Computed values

formula; symmetry; functional; volume [Å³ per atom]
Hf2MnGa2; C2/m; r²SCAN; 17.6
K3MnCl5; I4/mcm; r²SCAN+U+rVV10; 27.2